Simulation summary

formula & space group & system & method & specific surface energy [J/m²] \\
\hline
Ti2WRe5 & R-3m & (0001) surface & r2SCAN meta-GGA & 3.4 \\